Calculated properties

| Crystal | Symmetry | Case | Theory | Remark | WF [eV] |
|---|---|---|---|---|---|
| CuSbSe | Pmn21, no. 31 | (1 0 0) surface plane, 7.7 Å thin film | vdW-DF-cx | - | 4.6 |
| Pd2Al | - | (001) film, about 15 Å thick, with Pt for the outermost Pd | hybrid DFT (HSE06) | doubtful | 5.3 |
| La5SiTe4 | I4/m, no. 87 | (1 1 0) surface plane, 14.2 Å thin film | r2SCAN+SOC | - | 2.8 |
| NiCuAl | I4mm | (110) surface, 8.2 Å film | DFT (PBEsol) | - | 4.9 |
| Mg2Sc2Zr | - | (001)-oriented slab, thickness ≈ 11 Å, indices referred to the ordered cell, Li substituted for the outermost Mg | MVS | - | 2.8 |
| MnPt2Se6 | - | As_Se (next to 1 Mn and 2 Pt) in a sheet, 1/18 substitution | DFT (r2SCAN) | - | 5.5 |
| CaTaGe | P4/nmm, no. 129 | (1 0 1) surface plane, 14.3 Å thin film | AM05 | - | 1.8 |
| SrMgZn | P4/nmm | (100) surface, 9.0 Å film | hybrid DFT (HSE06) | - | 2.8 |